Calculated properties

According to hybrid DFT (HSE06), the Hf site occupied by Al in a stack of amorphous HfO₂ between two TiN(001) contacts with an extra 5.2 O per nm² (3.1 Å from the electrode's outer plane at interface 1, in the amorphous HfO2, at a site bonded to 1 N + 7 O, 8.6×10¹³ per cm²) (remark: one site in one model; the defect moves or rebonds away from this site) has a number of electrons transferred from the defect to the electrode (Bader) of -0.29 and a net atomic charge of Al from Bader analysis of 2.59 e.